Simulation summary

NbZn2Ga (P4/mmm) by HSE06 -> single-crystal elastic constant C13 74.88 GPa, single-crystal elastic constant C33 236.7 GPa, single-crystal elastic constant C44 93.92 GPa, ν<sub>VRH</sub> 0.228, v<sub>L</sub> (polycrystal) 5.611 km s⁻¹, transverse acoustic velocity v<sub>T</sub> in polycrystalline form 3.330 km s⁻¹
tetragonal vanadyl arsenate (VAsO<sub>5</sub>) (P4/nmm) by rVV10 -> single-crystal elastic constant C13 37.48 GPa, single-crystal elastic constant C33 49.11 GPa, single-crystal elastic constant C44 27.82 GPa, ν<sub>VRH</sub> 0.259
NaGeAs (R3m) by N12 -> single-crystal elastic constant C13 14.48 GPa, single-crystal elastic constant C33 52.47 GPa, single-crystal elastic constant C44 15.14 GPa, ν<sub>VRH</sub> 0.223, v<sub>L</sub> (polycrystal) 4.051 km s⁻¹, transverse acoustic velocity v<sub>T</sub> in polycrystalline form 2.419 km s⁻¹
trigonal InGa<sub>7</sub>Se<sub>6</sub>S<sub>2</sub> (P3m1) by rVV10 -> single-crystal elastic constant C13 12.89 GPa, single-crystal elastic constant C33 37.99 GPa, single-crystal elastic constant C44 9.08 GPa, ν<sub>VRH</sub> 0.266
tetragonal ordered GaP<sub>0.8</sub>As<sub>0.2</sub> (I-4m2) by r2SCAN -> single-crystal elastic constant C13 58.34 GPa, single-crystal elastic constant C33 137.7 GPa, single-crystal elastic constant C44 71.57 GPa, ν<sub>VRH</sub> 0.228, empirical Vickers hardness estimate 8.556 GPa, v<sub>L</sub> (polycrystal) 6.052 km s⁻¹
trigonal GaB<sub>2</sub>As<sub>2</sub>Sb (P3m1) by PBEsol -> single-crystal elastic constant C13 38.58 GPa, single-crystal elastic constant C33 232.9 GPa, single-crystal elastic constant C44 59.31 GPa, ν<sub>VRH</sub> 0.207, empirical Vickers hardness estimate 10.49 GPa, v<sub>L</sub> (polycrystal) 5.790 km s⁻¹
rhombohedral MgSc<sub>2</sub>O (R-3m) by PBEsol -> single-crystal elastic constant C13 37.36 GPa, single-crystal elastic constant C33 149.9 GPa, single-crystal elastic constant C44 30.26 GPa, intraband plasma frequency ω<sub>p</sub> (isotropic average) 2.776 eV, intraband plasma frequency ω<sub>p</sub> (E ∥ ab) 2.986 eV, intraband plasma energy for polarisation parallel to the c axis 2.300 eV
hexagonal Gd<sub>2</sub>Cu<sub>2</sub>GeSn (P-6m2) by PBEsol -> single-crystal elastic constant C13 56.16 GPa, single-crystal elastic constant C33 89.37 GPa, single-crystal elastic constant C44 58.59 GPa, largest single-site spin moment (m<sub>max</sub>) 6.975 Bohr magnetons, ν<sub>VRH</sub> 0.248, v<sub>L</sub> (polycrystal) 4.209 km s⁻¹
rhombohedral Ga<sub>7</sub>P<sub>5</sub>As<sub>2</sub> (R3m) by PBEsol -> single-crystal elastic constant C13 37.66 GPa, single-crystal elastic constant C33 165.4 GPa, single-crystal elastic constant C44 44.27 GPa, ν<sub>VRH</sub> 0.242, empirical Vickers hardness estimate 7.550 GPa, v<sub>L</sub> (polycrystal) 5.699 km s⁻¹
tetragonal Mn<sub>4</sub>Pd<sub>3</sub>Ni (P4/mmm) by PBEsol -> single-crystal elastic constant C13 146.7 GPa, single-crystal elastic constant C33 195.7 GPa, single-crystal elastic constant C44 98.95 GPa, largest single-site spin moment (m<sub>max</sub>) 3.943 Bohr magnetons, ν<sub>VRH</sub> 0.332, v<sub>L</sub> (polycrystal) 5.118 km s⁻¹
SbAsO4 (I41/a) by LDA -> single-crystal elastic constant C13 106.1 GPa, single-crystal elastic constant C33 202.7 GPa, single-crystal elastic constant C44 1.02 GPa, ν<sub>VRH</sub> 0.446
Cd4SSe2Te (I-42m) by PBEsol -> single-crystal elastic constant C13 45.20 GPa, single-crystal elastic constant C33 62.71 GPa, single-crystal elastic constant C44 22.76 GPa, ν<sub>VRH</sub> 0.362, v<sub>L</sub> (polycrystal) 3.590 km s⁻¹, transverse acoustic velocity v<sub>T</sub> in polycrystalline form 1.670 km s⁻¹